Computed values

Crystal, Functional, Net Bader charge on the adsorbate [e], Work function change on adsorption (one adsorbate per 0.94 nm²) [eV], Highest harmonic wavenumber of the adsorbate [cm-1]
NCH2CH2N adsorbed on Al/Ni-terminated NiAl(110), rev-vdW-DF2, -2.61, -0.58, 2942